Simulation summary

scalar-relativistic r²SCAN run on isolated neutral Rh–W diatomic system, screened-to-unscreened ratio of the internuclear potential, for the lowest state found (remark: not checked against measurements; lacks spin-orbit coupling, which matters here) finished: screening function at r = 1.1 Å = 0.00312, screening function at r = 1.2 Å = 0.00202, screening function at r = 1.3 Å = 0.00128, screening function at r = 1.4 Å = 0.000765, screening function at r = 1.5 Å = 0.000420, screening function at r = 1.6 Å = 0.000192
scalar-relativistic r²SCAN run on isolated neutral H–Fe diatomic system, screened-to-unscreened ratio of the internuclear potential, for the lowest state found (remark: not checked against measurements) finished: screening function at r = 0.05 Å = 0.698, screening function at r = 0.07 Å = 0.619, screening function at r = 0.1 Å = 0.524, screening function at r = 0.125 Å = 0.463, screening function at r = 0.15 Å = 0.412, screening function at r = 0.2 Å = 0.331
scalar-relativistic r²SCAN run on an isolated pair of neutral Ga and Kr atoms, lowest electronic state found, the interaction energy over the bare nuclei's repulsion (remark: not checked against measurements) finished: screening function at r = 0.25 Å = 0.176, screening function at r = 0.3 Å = 0.137, screening function at r = 0.35 Å = 0.106, screening function at r = 0.4 Å = 0.0848, screening function at r = 0.45 Å = 0.0683, screening function at r = 0.5 Å = 0.0553
scalar-relativistic r²SCAN run on isolated neutral Ru–Os diatomic system, screened-to-unscreened ratio of the internuclear potential, for the lowest state found (remark: not checked against measurements) finished: screening function at r = 0.4 Å = 0.0630, screening function at r = 0.45 Å = 0.0492, screening function at r = 0.5 Å = 0.0386, screening function at r = 0.6 Å = 0.0249, screening function at r = 0.7 Å = 0.0167, screening function at r = 0.8 Å = 0.0111
scalar-relativistic r²SCAN run on an isolated pair of neutral Zn and Sr atoms, lowest electronic state found, the interaction energy over the bare nuclei's repulsion (remark: not checked against measurements) finished: screening function at r = 2 Å = 0.000516, screening function at r = 2.2 Å = 0.000325, screening function at r = 2.4 Å = 0.000207, screening function at r = 2.6 Å = 0.000139, screening function at r = 2.8 Å = 7.81e-05, screening function at r = 3 Å = 2.95e-05
scalar-relativistic r²SCAN run on isolated neutral S–Ca diatomic system, screened-to-unscreened ratio of the internuclear potential, for the lowest state found (remark: not checked against measurements) finished: screening function at r = 0.45 Å = 0.0972, screening function at r = 0.5 Å = 0.0812, screening function at r = 0.6 Å = 0.0594, screening function at r = 0.7 Å = 0.0455, screening function at r = 0.8 Å = 0.0344, screening function at r = 0.9 Å = 0.0248
scalar-relativistic r²SCAN run on an isolated pair of neutral Na and Pd atoms, lowest electronic state found, the interaction energy over the bare nuclei's repulsion (remark: not checked against measurements) finished: screening function at r = 0.2 Å = 0.256, screening function at r = 0.25 Å = 0.197, screening function at r = 0.3 Å = 0.154, screening function at r = 0.35 Å = 0.124, screening function at r = 0.4 Å = 0.102, screening function at r = 0.45 Å = 0.0836
scalar-relativistic r²SCAN run on isolated neutral Cr–Ga diatomic system, screened-to-unscreened ratio of the internuclear potential, for the lowest state found (remark: not checked against measurements) finished: screening function at r = 2 Å = 5.68e-05, screening function at r = 2.2 Å = -0.000106, screening function at r = 2.4 Å = -0.000210
scalar-relativistic r²SCAN run on isolated neutral V–Ru diatomic system, screened-to-unscreened ratio of the internuclear potential, for the lowest state found (remark: not checked against measurements) finished: screening function at r = 0.25 Å = 0.178, screening function at r = 0.3 Å = 0.141, screening function at r = 0.35 Å = 0.110, screening function at r = 0.4 Å = 0.0874, screening function at r = 0.45 Å = 0.0706, screening function at r = 0.5 Å = 0.0576
scalar-relativistic r²SCAN run on an isolated pair of neutral H and Te atoms, lowest electronic state found, the interaction energy over the bare nuclei's repulsion (remark: not checked against measurements) finished: screening function at r = 1.2 Å = 0.00132, screening function at r = 1.3 Å = -0.00179, screening function at r = 1.4 Å = -0.00396
scalar-relativistic r²SCAN run on isolated neutral Fe–Ru diatomic system, screened-to-unscreened ratio of the internuclear potential, for the lowest state found (remark: not checked against measurements) finished: screening function at r = 0.6 Å = 0.0363, screening function at r = 0.7 Å = 0.0227, screening function at r = 0.8 Å = 0.0145, screening function at r = 0.9 Å = 0.00943, screening function at r = 1 Å = 0.00617, screening function at r = 1.1 Å = 0.00396
scalar-relativistic r²SCAN run on isolated neutral Co–Xe diatomic system, screened-to-unscreened ratio of the internuclear potential, for the lowest state found (remark: not checked against measurements; r2SCAN's free Co atom has a configuration that isn't the lowest in CCSD(T)) finished: screening function at r = 1 Å = 0.00754, screening function at r = 1.1 Å = 0.00523, screening function at r = 1.2 Å = 0.00372, screening function at r = 1.3 Å = 0.00264, screening function at r = 1.4 Å = 0.00185, screening function at r = 1.5 Å = 0.00129